rev-vdW-DF2 predicts that CH$_3$N(C)CH on the (0001) surface of ruthenium has a minimum bond length from adsorbed-species carbon to surface ruthenium of 1.98 Å, a minimum bond length from adsorbed-species nitrogen to surface ruthenium of 2.19 Å, a maximum C–N bond distance in the adsorbate of 1.47 Å and a d(C–H) in the adsorbate of 1.10 Å.